Calculated properties

We ran r2SCAN+rVV10 on C13H9I4N (space group P-1, triclinic) and found that its average QTAIM charge of C is 0.08 e, its average QTAIM charge of H is 0.11 e, its average QTAIM charge of N is -1.37 e and its average QTAIM charge of I is -0.14 e.
When Cs2NaNdF6 (space group Fm-3m, cubic) is calculated with HSE06 (remark: 4f levels left out), the calculated E_gap is 8.96 eV.
We ran r2SCAN on Hf2Nb2Al3 (space group P6/mmm) and found that its worst-axis resistivity scaling figure of merit ρ_0 × λ is 18.1 ×10⁻¹⁶ Ω m².
We ran r2SCAN+rVV10 shifted to the HSE06 gap on C12H11N5O6S (space group P-1) and found that its n(589 nm) at 40° from the a axis is 1.73, its n(589 nm) at 50° from the a axis is 1.78 and its refractive index n at 36° from [010] (λ = 589 nm) is 2.04.
When Sr3Rh6Bi5 (space group Pmmn, orthorhombic) is calculated with r2SCAN, the worst-axis resistivity scaling figure of merit ρ_0 × λ is 73.3 ×10⁻¹⁶ Ω m².
We ran r2SCAN on TaCoIr (space group P6_3/mmc, hexagonal) (remark: metallic, and in good metals electrons carry most of the heat) and found that its ratio of bulk to shear moduli (K/G) is 2.13, its v_l is 5.10 km/s, its v_t is 2.74 km/s, its average sound velocity is 3.06 km/s, its characteristic Debye temperature Θ is 379 K and its minimal lattice thermal conductivity (k_min) is 1.0 W/mK.
When LaYCo2Si2 (space group P4mm, tetragonal) is calculated with r2SCAN, the C11 is 168 GPa, the C12 is 25.1 GPa, the C13 is 52.5 GPa, the C33 is 71.7 GPa, the C44 is 37.6 GPa and the C66 is 87.0 GPa.
We ran HSE06 on FeNF2 (space group C2/m, monoclinic) and found that its calculated smallest direct gap is 4.15 eV.